Computed values

At the HSE level, CuIn2SbSe2 (I-4m2, tetragonal) shows a formation enthalpy of -0.42 eV/atom. At the PET-MAD-S 1.6 (machine-learned potential) level, Al5Sb3Se3 (Pmm2, orthorhombic) shows a formation enthalpy of -0.55 eV/atom. According to r²SCAN, SrAuZn2Ga (I4mm) has a formation enthalpy of -0.49 eV/atom. According to WC, BaAu2In2 (I4/mmm, tetragonal) (remark: doubtful: it includes the strain energy of another functional's geometry) has a formation enthalpy of -0.58 eV/atom. At the vdW-DF-cx level, Ti2Nb2N3 (I4/mmm, tetragonal) (remark: doubtful: it includes the strain energy of another functional's geometry) shows a formation enthalpy of -1.72 eV/atom. According to r2SCAN+D3(BJ), Ag2SrSnCl6 (R3) has a formation enthalpy of -1.45 eV/atom. According to r²SCAN, Ta2TiSi2C5 (P3m1, trigonal) has a formation enthalpy of -0.17 eV/atom. At the r2SCAN+D4 level, Fr4SeS5 (Cm, monoclinic) (remark: doubtful: it includes the strain energy of another functional's geometry) shows a formation enthalpy of -1.00 eV/atom. At the r²SCAN level, PdGa5 (P-62m, hexagonal) shows a formation enthalpy of -0.05 eV/atom. According to LDA, V4MoAl (P4/mmm, tetragonal) has a formation enthalpy of -0.12 eV/atom. According to MACE-MPA-0 (machine-learned potential), Pt8Pd2ZnHg (I4/mmm, tetragonal) has a formation enthalpy of -0.07 eV/atom. At the r2SCAN+rVV10 level, Ti4Mo3Rh (Pmmm) shows a formation enthalpy of -0.29 eV/atom. According to r2SCAN+D3(BJ), V3HfCN3 (I4mm) has a formation enthalpy of -1.17 eV/atom. According to HSE, Hg4Al (Immm, orthorhombic) (remark: doubtful: it includes the strain energy of another functional's geometry) has a formation enthalpy of 0.14 eV/atom. At the SevenNet-0+D3(BJ) (machine-learned potential) level, YScCu2O2S2 (P4mm, tetragonal) shows a formation enthalpy of -2.06 eV/atom. According to RPA@r2SCAN, CuAu-ordered CuAlSe2 (P-4m2) has a formation enthalpy of -0.71 eV/atom. At the BEEF-vdW level, TaNb3Ni2 (Fmm2) shows a formation enthalpy of -0.16 eV/atom. At the MACE-MPA-0 (machine-learned potential) level, Cd2Zn3SSe4 (R3m, rhombohedral) shows a formation enthalpy of -0.68 eV/atom. According to r²SCAN, Cu3Zn (P-6m2, hexagonal) has a formation enthalpy of -0.02 eV/atom. Experiment gives Cu3Zn (phase not stated) a formation enthalpy of -0.0781 eV/atom (298 K). According to HSE, ZrTaTi2Si4 (Pm) (remark: doubtful: it includes the strain energy of another functional's geometry) has a formation enthalpy of -0.79 eV/atom. According to HSE, Ti2Au2NiCuZn2 (P-4m2, tetragonal) has a formation enthalpy of -0.28 eV/atom. At the LDA level, MgCd3Se4 (P-43m, cubic) shows a formation enthalpy of -0.71 eV/atom. According to N12, LuAuO2 (P63/mmc, hexagonal) has a formation enthalpy of -2.17 eV/atom. According to LDA, TiHfGa6 (P4/mmm, tetragonal) has a formation enthalpy of -0.40 eV/atom. At the PET-OMAD-S (machine-learned potential) level, Ta3W4Nb (Pmm2, orthorhombic) shows a formation enthalpy of 0.06 eV/atom. At the MS-PBEl level, ScLaZnIn (F-43m) shows a formation enthalpy of -0.40 eV/atom. According to GGA-PBEsol, WMoIrAl (Pmmm) has a formation enthalpy of -0.26 eV/atom. According to MACE-MPA-0 (machine-learned potential), HfRu2Si2 (I4/mmm, tetragonal) has a formation enthalpy of -0.75 eV/atom. According to WC, NaBiSn2O6 (R3, rhombohedral) (remark: doubtful: it includes the strain energy of another functional's geometry) has a formation enthalpy of -1.55 eV/atom. According to rev-vdW-DF2, TlTaF6 (R-3, rhombohedral) has a formation enthalpy of -3.02 eV/atom. According to OFR2, BaYIn2 (P4/mmm, tetragonal) (remark: doubtful: it includes the strain energy of another functional's geometry) has a formation enthalpy of -0.54 eV/atom. According to MACE-MPA-0 (machine-learned potential), TaNbMoRh (F-43m, cubic) has a formation enthalpy of -0.27 eV/atom.